First-principles data

* the aqueous cleavage of the Si-Si bond of Si(SiH3)(OH)2-SiH3 (a cluster model of silicon) by water, 2 further explicit waters, in pure water, an alternative to the lowest path found, direct path with no adduct: ωB97M-V/SMD//B3LYP-D4 (remark: this method missed its lab check) Gibbs energy of activation at 25 °C taken as the largest increase from the reactants or any preceding minimum 99.5 kJ mol⁻¹
* AlH(CH3)2 adsorbed on (110)-oriented, Al/Rh-terminated RhAl after prior adsorption of 5.9 Cl atoms per nm², 1.01 nm² surface supercell: rev-vdW-DF2 (remark: this method missed its lab check on clean surfaces; a bond is so stretched that an adsorbate may be little more than its pieces; the layer rearranges into a higher form than its reference, and a lower one may exist; it may split as it lands) ΔE_ads (negative for stable adsorption) -2.21 eV, shift in adsorption energy vs. the clean surface (positive if weaker) 0.22 eV